When the reaction PH2* → PH* + H* (decomposition of an adsorbed fragment; the group's H moves to a surface Si atom that is three or more bonds from its site, and its P atom bonds to a surface Si atom that is two bonds from its site) at the two atoms of one dimer (Si-PH2 and Si-H) on otherwise clean Si(001)-(2×1) with one subsurface C atom directly below the reaction site (2.36 nm² cell) is calculated with RPBE//r2SCAN+rVV10 (remark: r2SCAN+rVV10 missed its lab check on barriers), the forward barrier from an intermediate state is 0.77 eV and the barrier for the reverse reaction is 1.96 eV.